Task: estimate the rSCAN result for HfSnPtSe6 (P3m1) (remark: doubtful: it includes the strain energy of another functional's geometry).
Answer: energy of formation -0.80 eV/atom

Task: estimate the BEEF-vdW result for Cu3Tl2SeS (R3m).
Answer: energy of formation -0.19 eV/atom

Q: What does SevenNet-l3i5 (machine-learned potential) give for Nb4Ag (I4/m)?
A: The energy of formation is 0.20 eV/atom.

Q: What does r2SCAN give for Fe2PtGa3 (P4/mmm) (remark: doubtful: it relaxed to a cell whose proportions differ from the given one's by over 8%)?
A: The energy of formation is -0.15 eV/atom.

Q: What does SevenNet-l3i5 (machine-learned potential) give for TaNiGa (P-62m) (remark: doubtful: it relaxed to a cell whose proportions differ from the given one's by over 8%)?
A: The energy of formation is -0.39 eV/atom.

Task: estimate the PBEsol result for Au5Cu4Bi (P3m1).
Answer: energy of formation 0.06 eV/atom

Task: estimate the MS2 result for Bi4As2S3 (P-3m1) (remark: doubtful: it includes the strain energy of another functional's geometry).
Answer: energy of formation -0.17 eV/atom

Task: estimate the rSCAN result for L12 niobium trialuminide (remark: doubtful: it includes the strain energy of another functional's geometry).
Answer: energy of formation -0.32 eV/atom
Experimentally, NbAl3 (I4/mmm) has a formation enthalpy of -28.4 kcal/mol (298 K).

Q: What does LDA give for AuPd5Sn6 (P-3m1)?
A: The energy of formation is -0.52 eV/atom.

Q: What does HSE06 give for Au15AgSn4 (P4/mmm)?
A: The energy of formation is -0.01 eV/atom.

Q: What does LAK give for Fe3Co4Ge (P4/mmm)?
A: The energy of formation is -0.24 eV/atom.

Task: estimate the PET-MAD-S 1.6 (machine-learned potential) result for IrRh7 (Fm-3m).
Answer: energy of formation 0.00 eV/atom

Q: What does LDA give for Ag4Sn (R-3m)?
A: The energy of formation is 0.08 eV/atom.

Q: What does PBEsol+SOC give for MgTaRh2 (P4/mmm) (remark: doubtful: it relaxed to a cell whose proportions differ from the given one's by over 8%)?
A: The energy of formation is -0.53 eV/atom.

Task: estimate the SevenNet-l3i5 (machine-learned potential) result for Hf2Co3Ni4 (C2/m).
Answer: energy of formation -0.42 eV/atom

Q: What does HSE06 give for NbZnCd2In3 (C2/m)?
A: The energy of formation is -0.02 eV/atom.